Calculated properties

| Formula | Space group | Case | Functional | Remark | Result |
|---|---|---|---|---|---|
| orthorhombic Ga₃AlNP₃ | Amm2 | - | DFT-PBEsol | - | shear modulus (Hill average) 55.56 GPa; Young's modulus (Hill average) 140.2 GPa; Poisson's ratio (Hill average) 0.262; Vickers hardness (empirical estimate) 8.390 GPa; longitudinal speed of sound in a polycrystal 6.507 km/s; transverse speed of sound in a polycrystal 3.697 km/s |
| monoclinic C₁₀H₁₀F₆ClN₂P | C2/m | - | rVV10 | - | formation energy -0.7 eV per atom |
| monoclinic CaWAs₃ | C2/m | - | DFT-PBEsol | - | density of states within about 0.2 eV of the Fermi level 0.417 states/eV per atom |
| hexagonal Mn₂Cu₃Ge | P6₃/mmc | - | WC | not the ground state | formation energy 0.1 eV per atom |
| orthorhombic Na₂AlF₅ | Immm | on the lattice of Ag2AlF5 | HSE06+BSE | - | binding energy of the lowest direct exciton 2.127 eV; energy of the lowest bright exciton 6.938 eV; refractive index at 589 nm with excitons 1.360 |
| trigonal Rh₅Pd | P3̄m1 | - | DFT-PBEsol | - | formation energy 0.0 eV per atom |
| tetragonal Ti₃Ru₂Ir | I4/mmm | I4/mmm order with 67% unlike pairs | DFT-r2SCAN | - | volume 15 Å³ per atom |
| triclinic C₃₂H₃₀O₈S₂ | P1̄ | at 1.5 GPa | rev-vdW-DF2 | doubtful | electron effective mass 3.68 electron masses |
| tetragonal Nb₃Cu₅ | P4/mmm | - | SevenNet-l3i5 (machine-learned potential) | doubtful: it relaxed to a cell whose proportions differ from the given one's by over 8% | formation energy 0.1 eV per atom |
| tetragonal FeCo₂Ni | I4̄m2 | +1.6% biaxial strain in the (001) plane, other dimensions held | DFT-HSE06 | - | magnetic moment 1.9 μB per atom |
| tetragonal FePtNiCu | I4̄m2 | on the lattice of FePtPdCu | DFT-PBEsol | - | mean distance to the nearest neighbour 2.619 Å; mean distance from the Ni site to its 12 nearest neighbours 2.662 Å |
| cubic Rb₄MoS₄ | P4̄3m | - | MACE-MPA-0 (machine-learned potential) | - | formation energy -0.9 eV per atom |
| C3H3ClN2O3 | P21/m | - | rVV10 | doubtful | hole mass (harmonic mean over directions) 4.024 m_e |
| rhombohedral KSbSeTe | R3m | - | DFT-r2SCAN | - | computed smallest direct gap 1.539 eV |
| tetragonal AuGaGeSe₄ | I4̄ | - | DFT-PBEsol | - | lowest optical phonon at the zone centre (negative if imaginary) 39.57 cm⁻¹ |
| Sc2In2GaN5 | R3m | - | PET-OMat-S (machine-learned potential) | without LO-TO splitting | highest zone-center phonon 612 cm⁻¹ |